DFT results

Formula; Case; Method; Remark; Result
transition state for the gas-phase protolysis reaction SiClI₃ + HI → SiI₄ + HCl; on the S = 0 spin surface; ωB97X-D3(BJ); -; "abs(ν_imag) 390 cm-1; sum of Hirshfeld charges on the atoms of the first reactant 0.04 e"
SiH₂(OCH₃)₂ + BH₃ → SiH₃OCH₃ + BH₂OCH₃ ligand-exchange transition state in the gas phase; on the S = 0 spin surface; ωB97X-D3(BJ); -; "abs(ν_imag) 116 cm-1; length of the additional Si-B bond between the two reactants 2.35 Å; Mayer bond order of the additional Si–B bond between the two reactants 0.22; sum of Hirshfeld charges on the atoms of the first reactant 0.10 e"
transition state of the gas-phase protolysis PtH(CH3)(cod) + H2 → PtH2(cod) + CH4; "singlet path, step 1 of 2; cod: 1,5-cyclooctadiene"; ωB97X-D3(BJ); -; "abs(ν_imag) 591 cm-1; length of the additional Pt-H bond between the two reactants 1.66 Å; Mayer bond order of the additional Pt–H bond between the two reactants 0.54; sum of Hirshfeld charges on the atoms of the first reactant 0.02 e"
SiF(CH₃)₃ + Al(CH₃)₃ → Si(CH₃)₄ + Al(CH₃)₂F ligand-exchange transition state in the gas phase; on the S = 0 spin surface; ωB97X-D3(BJ); -; "abs(ν_imag) 251 cm-1; sum of Hirshfeld charges on the atoms of the first reactant 0.06 e"
transition state of the gas-phase abstraction Ta((CH3)3CN)(N(CH3)2)3 + CH3 → Ta((CH3)3CN)(CH3NCH2)(N(CH3)2)2 + CH4; via the spin-doublet route; ωB97X-D3(BJ); -; "abs(ν_imag) 1498 cm-1; sum of Hirshfeld charges on the atoms of the first reactant 0.05 e; summed atomic spin populations Σρ_spin of the reactant 1 fragment 0.45"
transition state of the gas-phase ligand exchange PtH(CH3)(cod) + SiH4 → PtH2(cod) + SiH3CH3; "singlet path, step 1 of 2; cod: 1,5-cyclooctadiene"; ωB97X-D3(BJ); -; "abs(ν_imag) 94 cm-1; length of the additional Pt-Si bond between the two reactants 2.75 Å; Mayer bond order of the additional Pt–Si bond between the two reactants 0.29; sum of Hirshfeld charges on the atoms of the first reactant 0.05 e"
first transition state in the aqueous cleavage of the In-O bond of [In(OH)3-OSi(OH)3]⁻ (a cluster model of a silicate of In) by H2O2 (keeping its O-O bond); "3 further explicit waters, etchant at 1 mol/L, a path on which the metal first binds the new group; at this point: In-O forms"; B3LYP-D4/C-PCM; -; "magnitude of the unstable-mode frequency 40 cm-1; angle θ between the incipient bond and the bond to the leaving group (LG) 91 deg"
transition state for the gas-phase protolysis reaction Si(CH₃)(OH)₃ + H₂O → Si(OH)₄ + CH₄; on the S = 0 spin surface; ωB97X-D3(BJ); -; "abs(ν_imag) 1223 cm-1; length of the additional Si-H bond between the two reactants 1.79 Å; Mayer bond order of the additional Si–H bond between the two reactants 0.16; sum of Hirshfeld charges on the atoms of the first reactant 0.00 e"
transition state for the gas-phase protolysis reaction SiCl₄ + PH₃ → PH₂SiCl₃ + HCl; on the S = 0 spin surface; ωB97X-D3(BJ); -; "abs(ν_imag) 942 cm-1; length of the additional Cl-P bond between the two reactants 2.81 Å; Mayer bond order of the additional Cl–P bond between the two reactants 0.25; sum of Hirshfeld charges on the atoms of the first reactant -0.33 e"
transition state of the gas-phase ligand exchange Ni(dmap)2 + Si2H6 → NiH(dmap) + CH3N(CH3)CH2CH(CH3)OSiH2SiH3; "triplet path, step 1 of 2; dmap: 1-dimethylamino-2-propoxide"; ωB97X-D3(BJ); -; "abs(ν_imag) 111 cm-1; length of the additional Ni-Si bond between the two reactants 2.99 Å; Mayer bond order of the additional Ni–Si bond between the two reactants 0.14; sum of Hirshfeld charges on the atoms of the first reactant 0.13 e; summed atomic spin populations Σρ_spin of the reactant 1 fragment 1.97"
transition state of the gas-phase abstraction Ni(dmap)2 + CH3 → Ni(CH3N(CH2)CH2CH(CH3)O)(dmap) + CH4; "doublet path; dmap: 1-dimethylamino-2-propoxide"; ωB97X-D3(BJ); spin-contaminated; "abs(ν_imag) 1782 cm-1; sum of Hirshfeld charges on the atoms of the first reactant 0.04 e; summed atomic spin populations Σρ_spin of the reactant 1 fragment 0.49"
second transition state in the aqueous cleavage of the Hf-N bond of Hf(OH)3-NH2 (a cluster model of the oxidised surface of a nitride of Hf) by HF2⁻; "3 further explicit waters, etchant at 1 mol/L, a path on which the metal first binds the new group; at this point: Hf-F forms"; B3LYP-D4/C-PCM; -; "magnitude of the unstable-mode frequency 108 cm-1; forming Hf–F bond distance 2.811 Å; angle θ between the incipient bond and the bond to the leaving group (LG) 66 deg"
transition state of the gas-phase protolysis NbCp(CO)4 + HCOOH → Nb(HCOO)(CO)4 + CpH; on the S = 0 spin surface; ωB97X-D3(BJ); -; "abs(ν_imag) 1388 cm-1; sum of Hirshfeld charges on the atoms of the first reactant 0.14 e"
the transition state of the gas-phase protolysis TiFI3 + HF → TiF2I2 + HI; singlet path; ωB97X-D3(BJ); -; "abs(ν_imag) 797 cm-1; sum of Hirshfeld charges on the atoms of the first reactant 0.05 e"
transition state of the gas-phase ligand exchange Cu(dmap)2 + BCl3 → Cu(dmap)Cl + BCl2OCH(CH2N(CH3)2)(CH3); "doublet path; dmap: 1-dimethylamino-2-propoxide"; ωB97X-D3(BJ); -; "abs(ν_imag) 78 cm-1; sum of Hirshfeld charges on the atoms of the first reactant 0.38 e; summed atomic spin populations Σρ_spin of the reactant 1 fragment 0.96"
transition state of the gas-phase addition WOF4 + SiCl(CH3)3 → W(Si(CH3)3(O))ClF4; on the S = 0 spin surface; ωB97X-D3(BJ); -; "abs(ν_imag) 192 cm-1; sum of Hirshfeld charges on the atoms of the first reactant -0.14 e"